According to HISS, the (112̄0) surface of NiPtO₃ (nickel platinum oxide) in R3̄ (10.3 Å film) (remark: not the ground state) has a net magnetic moment μ of 0.30 μ_B/atom.
According to r2SCAN+rVV10, Cs₂CuMnCl₆ (cesium copper manganese chloride) in I4/mmm has a net magnetic moment μ of 0.40 μ_B/atom.
At the GGA-PBEsol level, intermetallic La₃Cu₂Sn₂ (100) in Immm (4.4 Å film) shows a net magnetic moment μ of 0.08 μ_B/atom.
According to r²SCAN, potassium hexafluoroiridate(V) (KIrF₆) in R3̄m has a net magnetic moment μ of 0.25 μ_B/atom.
According to HSE06, the (112̄0) surface of Co₂BiO₆ (cobalt bismuth oxide) in P3̄1m (9.7 Å film) has a net magnetic moment μ of 0.22 μ_B/atom.
According to LDA, intermetallic Fe₂PtNi (100) in I4/mmm (7.3 Å film) has a net magnetic moment μ of 1.68 μ_B/atom.
According to GGA-PBEsol, pyroxene-type iron metagermanate (001) (7.5 Å film) has a net magnetic moment μ of 0.80 μ_B/atom.
According to GGA-PBEsol, Mn₃ReO₆ (manganese rhenium oxide) in P2₁/c (remark: not the ground state; doubtful) has a net magnetic moment μ of 1.04 μ_B/atom.